Simulation summary

At the optB88-vdW//rev-vdW-DF2 level, the reaction Mo((CH3)3CN)2(N(CH3)2)* → Mo((CH3)3CN)(N(CH3)2)* + (CH3)3CN* on Mo(321) (remark: this method puts whole depositions too far uphill; a ligand is bound by another atom than usual) shows a reaction energy with each species adsorbed separately of -0.75 eV.